DFT results

## Cd2BiNaO4 (space group I-4m2, tetragonal)
DFT-r2SCAN results
mean Bader atomic volume of sodium: 7.5 Å3
mean Bader atomic volume of bismuth: 17.4 Å3
mean Bader atomic volume of cadmium: 14.5 Å3
mean Bader atomic volume of oxygen: 13.7 Å3

## TiCrRh6 (space group P4/mmm)
DFT-r2SCAN results
mean Bader atomic volume of titanium: 8.8 Å3
mean Bader atomic volume of chromium: 9.6 Å3
mean Bader atomic volume of rhodium: 15.3 Å3

## Ir4Tm3Ge13 (space group Pm-3n, cubic)
DFT-r2SCAN results
mean Bader atomic volume of thulium: 14.8 Å3
mean Bader atomic volume of iridium: 20.6 Å3
mean Bader atomic volume of germanium: 17.7 Å3

## zinc phosphorus trisulfide (space group P-1, triclinic)
r2SCAN+rVV10 results
mean Bader atomic volume of zinc: 12.8 Å3
mean Bader atomic volume of phosphorus: 10.9 Å3
mean Bader atomic volume of sulfur: 27.1 Å3

## TcNaH2Cl8 (space group C2/m, monoclinic)
r2SCAN+rVV10 results
mean Bader atomic volume of sodium: 9.3 Å3
mean Bader atomic volume of technetium: 11.7 Å3
mean Bader atomic volume of hydrogen: 3.8 Å3
mean Bader atomic volume of chlorine: 29.7 Å3

## ScOF (space group Pnma)
DFT-r2SCAN results
mean Bader atomic volume of scandium: 8.3 Å3
mean Bader atomic volume of oxygen: 12.9 Å3
mean Bader atomic volume of fluorine: 12.1 Å3

## ZrScAsP (space group P4/mmm, tetragonal)
DFT-r2SCAN results
mean Bader atomic volume of scandium: 10.7 Å3
mean Bader atomic volume of zirconium: 14.0 Å3
mean Bader atomic volume of arsenic: 27.3 Å3
mean Bader atomic volume of phosphorus: 25.7 Å3

## Na2SiO2(OH)2·5H2O (space group P21)
r2SCAN+rVV10 results
mean Bader atomic volume of sodium: 8.5 Å3
mean Bader atomic volume of hydrogen: 1.7 Å3
mean Bader atomic volume of silicon: 2.8 Å3
mean Bader atomic volume of oxygen: 17.6 Å3

## La2MgCrO6 (space group C2/m)
r2SCAN+U results
mean Bader atomic volume of lanthanum: 17.4 Å3
mean Bader atomic volume of magnesium: 4.3 Å3
mean Bader atomic volume of chromium: 6.5 Å3
mean Bader atomic volume of oxygen: 12.0 Å3

## Na2GeP2 (space group Ibam)
DFT-r2SCAN results
mean Bader atomic volume of sodium: 10.6 Å3
mean Bader atomic volume of germanium: 16.7 Å3
mean Bader atomic volume of phosphorus: 38.8 Å3

## MoYCa2O6 (space group P21/c, monoclinic)
r2SCAN+U results
mean Bader atomic volume of calcium: 11.9 Å3
mean Bader atomic volume of yttrium: 12.1 Å3
mean Bader atomic volume of molybdenum: 9.3 Å3
mean Bader atomic volume of oxygen: 14.0 Å3

## ScAcGeO5 (space group C2/c, monoclinic)
DFT-r2SCAN results
mean Bader atomic volume of scandium: 8.5 Å3
mean Bader atomic volume of actinium: 21.4 Å3
mean Bader atomic volume of germanium: 8.0 Å3
mean Bader atomic volume of oxygen: 14.9 Å3

## MoBi2O6 (space group Pbca, orthorhombic)
DFT-r2SCAN results
mean Bader atomic volume of bismuth: 17.9 Å3
mean Bader atomic volume of molybdenum: 8.5 Å3
mean Bader atomic volume of oxygen: 12.6 Å3

## Cu2Bi5Rb3S10 (space group Pnnm, orthorhombic)
r2SCAN+rVV10 results
mean Bader atomic volume of rubidium: 27.9 Å3
mean Bader atomic volume of bismuth: 22.0 Å3
mean Bader atomic volume of copper: 14.3 Å3
mean Bader atomic volume of sulfur: 29.9 Å3

## TiAmMnCaO6 (space group Pc, monoclinic)
r2SCAN+U results
mean Bader atomic volume of calcium: 11.4 Å3
mean Bader atomic volume of manganese: 7.6 Å3
mean Bader atomic volume of americium: 16.5 Å3
mean Bader atomic volume of titanium: 6.7 Å3
mean Bader atomic volume of oxygen: 12.2 Å3

## URb2OCl5 (space group I4mm, tetragonal)
r2SCAN+U results
mean Bader atomic volume of rubidium: 30.2 Å3
mean Bader atomic volume of uranium: 17.3 Å3
mean Bader atomic volume of oxygen: 22.5 Å3
mean Bader atomic volume of chlorine: 34.1 Å3

## RuNi4Ti5 (space group P4/mmm, tetragonal)
DFT-r2SCAN results
mean Bader atomic volume of titanium: 9.9 Å3
mean Bader atomic volume of nickel: 16.6 Å3
mean Bader atomic volume of ruthenium: 19.6 Å3

## NbCoAl (space group P-62m)
DFT-r2SCAN results
mean Bader atomic volume of niobium: 15.0 Å3
mean Bader atomic volume of cobalt: 19.4 Å3
mean Bader atomic volume of aluminum: 8.4 Å3

## C20H14Te2 (space group C2/c, monoclinic)
r2SCAN+rVV10 results
mean Bader atomic volume of carbon: 11.1 Å3
mean Bader atomic volume of hydrogen: 6.7 Å3
mean Bader atomic volume of tellurium: 38.5 Å3

## U3NaO8 (space group P-62m, hexagonal)
r2SCAN+U results
mean Bader atomic volume of sodium: 7.8 Å3
mean Bader atomic volume of uranium: 15.3 Å3
mean Bader atomic volume of oxygen: 15.0 Å3

## CuAgBaCl5 (space group C2/c, monoclinic)
r2SCAN+U+rVV10 results
mean Bader atomic volume of silver: 18.5 Å3
mean Bader atomic volume of barium: 27.1 Å3
mean Bader atomic volume of copper: 14.0 Å3
mean Bader atomic volume of chlorine: 29.4 Å3

## CrK2CsF6 (space group P21/c, monoclinic)
r2SCAN+U results
mean Bader atomic volume of cesium: 35.6 Å3
mean Bader atomic volume of potassium: 19.6 Å3
mean Bader atomic volume of chromium: 7.5 Å3
mean Bader atomic volume of fluorine: 16.2 Å3

## Zn3Cs2GeP4 (space group C222, orthorhombic)
r2SCAN+rVV10 results
mean Bader atomic volume of cesium: 34.2 Å3
mean Bader atomic volume of zinc: 13.7 Å3
mean Bader atomic volume of germanium: 15.3 Å3
mean Bader atomic volume of phosphorus: 28.2 Å3

## InSBr (space group P3m1)
r2SCAN+rVV10 results
mean Bader atomic volume of indium: 15.6 Å3
mean Bader atomic volume of sulfur: 29.4 Å3
mean Bader atomic volume of bromine: 33.3 Å3

## SrZnSi (space group P63/mmc)
DFT-r2SCAN results
mean Bader atomic volume of strontium: 19.8 Å3
mean Bader atomic volume of zinc: 20.8 Å3
mean Bader atomic volume of silicon: 30.9 Å3

## CrHg2Cs2Br4 (space group I4/mmm, tetragonal)
r2SCAN+rVV10 results
mean Bader atomic volume of cesium: 36.2 Å3
mean Bader atomic volume of mercury: 35.2 Å3
mean Bader atomic volume of chromium: 12.6 Å3
mean Bader atomic volume of bromine: 35.6 Å3

## Al4Ti8CN3 (space group P-3m1, trigonal)
DFT-r2SCAN results
mean Bader atomic volume of titanium: 10.1 Å3
mean Bader atomic volume of aluminum: 21.2 Å3
mean Bader atomic volume of carbon: 12.4 Å3
mean Bader atomic volume of nitrogen: 11.3 Å3

## Ni2Ca2Si (space group C2/c, monoclinic)
DFT-r2SCAN results
mean Bader atomic volume of calcium: 14.1 Å3
mean Bader atomic volume of nickel: 20.9 Å3
mean Bader atomic volume of silicon: 22.8 Å3

## Cr2Ti3SnP6O24 (space group P1, triclinic)
r2SCAN+U results
mean Bader atomic volume of chromium: 12.2 Å3
mean Bader atomic volume of titanium: 7.6 Å3
mean Bader atomic volume of tin: 9.7 Å3
mean Bader atomic volume of phosphorus: 2.8 Å3
mean Bader atomic volume of oxygen: 15.6 Å3

## Au8Mn2Mg (space group C2/m, monoclinic)
DFT-r2SCAN results
mean Bader atomic volume of magnesium: 5.6 Å3
mean Bader atomic volume of manganese: 11.2 Å3
mean Bader atomic volume of gold: 19.9 Å3

## In2Cu2RhNiZr2 (space group P-4m2, tetragonal)
DFT-r2SCAN results
mean Bader atomic volume of zirconium: 13.9 Å3
mean Bader atomic volume of nickel: 16.3 Å3
mean Bader atomic volume of rhodium: 20.5 Å3
mean Bader atomic volume of copper: 14.9 Å3
mean Bader atomic volume of indium: 18.0 Å3

## Sn6Rh7Ca4 (space group Im-3m, cubic)
DFT-r2SCAN results
mean Bader atomic volume of calcium: 12.7 Å3
mean Bader atomic volume of rhodium: 21.6 Å3
mean Bader atomic volume of tin: 22.4 Å3